| formula | space group | system | theory | remark | formation energy [eV] |
|---|---|---|---|---|---|
| Mg₃Y₃CuZnAl | P-6, No. 174 | neutral Y vacancy defect, relative to the pure elements, supercell of 27 atoms | r2SCAN meta-GGA | - | 2.81 |
| Mo₂S₃Se | R3m, No. 160 | neutral Mo vacancy defect (site 1 of 4), relative to the pure elements, supercell of 36 atoms | optB88-vdW | doubtful: it includes the strain energy of another functional's geometry | 5.96 |
| In₃Ga₅P₆As₂ | R3m, No. 160 | neutral In vacancy defect (site 1 of 3), relative to the pure elements, supercell of 48 atoms | DFT-LDA | doubtful: it includes the strain energy of another functional's geometry | 3.44 |
| ZrRhPdAu | Pmmm, No. 47 | neutral Pd vacancy defect, relative to the pure elements, supercell of 32 atoms | r2SCAN+SOC | doubtful: it includes the strain energy of another functional's geometry | 2.08 |
| Sb₂SeTe₂ | - | neutral Sb vacancy defect (next to 2 Se and 4 Te) in a sheet, relative to the pure elements, supercell of 20 atoms | DFT (PBEsol) | - | 1.86 |
| MgCu8In3 | P3m1 | neutral Cu vacancy (site 1 of 4), 36-atom cell, from the pure elements | HSE06 hybrid DFT | doubtful: it includes the strain energy of another functional's geometry | 0.85 |
| Ga₃Al₂N₄P | Cm, No. 8 | neutral Ga vacancy defect (site 3 of 3), relative to the pure elements, supercell of 30 atoms | r2SCAN meta-GGA | - | 2.89 |
| Mo3Ni2N | P4132 | neutral H interstitial, 24-atom cell, from the pure elements | r2SCAN+SOC | - | 0.16 |
| YSc₂PtGa₃Ge₂ | Amm2, No. 38 | neutral H interstitial, relative to the pure elements, supercell of 36 atoms | DFT (PBEsol) | - | 0.31 |
| Mg₃Zn₈Ga | Cm, No. 8 | neutral Zn vacancy defect (site 2 of 4), relative to the pure elements, supercell of 36 atoms | OFR2 | doubtful: it includes the strain energy of another functional's geometry | 0.36 |
| BaIr₂GaSn | P4/nmm, No. 129 | neutral Ga vacancy defect, relative to the pure elements, supercell of 30 atoms | PET-MAD-S 1.6 (machine-learned potential) | - | 2.57 |
| Ir7Ga | Fm-3m | neutral Ga vacancy, 32-atom cell, Ga-rich | OFR2 | doubtful: it includes the strain energy of another functional's geometry | 2.20 |
| V₅RuSi₂ | P-4m2, No. 115 | neutral vanadium vacancy defect (site 2 of 2), relative to the pure elements, supercell of 32 atoms | r2SCAN meta-GGA | - | 3.12 |
| Ir₄CuGa₃ | I4/mmm, No. 139 | neutral Cu antisite on the Ga site (8-fold site), relative to the pure elements, supercell of 32 atoms | r2SCAN meta-GGA | - | 1.70 |
| Sr₁₁Ca | P4/mmm, No. 123 | neutral Sr self-interstitial, supercell of 24 atoms, under strontium-rich conditions | DFT (PBEsol) | - | 2.20 |
| Mg₂Cd₂ZnTe₅ | Cm, No. 8 | neutral Cu interstitial, relative to the pure elements, supercell of 40 atoms | DFT-LDA | doubtful: it includes the strain energy of another functional's geometry | 1.68 |
| Ca5Mg | P-62m | neutral Mg vacancy, 36-atom cell, Ca-rich | HSE06 hybrid DFT | doubtful: it includes the strain energy of another functional's geometry | 1.37 |
| Ca₂CoIn₈ | P4/mmm, No. 123 | neutral Ca vacancy defect, relative to the pure elements, supercell of 33 atoms | PET-OMAD-S (machine-learned potential) | - | 1.98 |
| BaCuP₂O₇ | P-1, No. 2 | neutral O vacancy defect (site 4 of 7), relative to the pure elements, supercell of 44 atoms | HSE06 hybrid DFT | - | 4.22 |
| HfPt₄Se₁₀ | P-3m1, No. 164 | neutral Se vacancy defect (site 2 of 5), relative to the pure elements, supercell of 45 atoms | mBEEF | doubtful: it includes the strain energy of another functional's geometry | 1.64 |
| Cd5SSe4 | I-4 | neutral Cu interstitial, 30-atom cell, from the pure elements | r2SCAN meta-GGA | - | 2.01 |
| Lu₆RuO₁₂ | R-3, No. 148 | neutral Li interstitial, relative to the pure elements, supercell of 38 atoms | DFT (PBEsol) | - | -2.35 |
| Pt3SSe2Te3 | Cm | neutral Se vacancy (site 2 of 2), 27-atom cell, from the pure elements | HSE06 hybrid DFT | doubtful: it includes the strain energy of another functional's geometry | 1.57 |
| BaPbCl4 | P4/mmm | neutral Pb vacancy, 24-atom cell, from the pure elements | r2SCAN meta-GGA | - | 6.32 |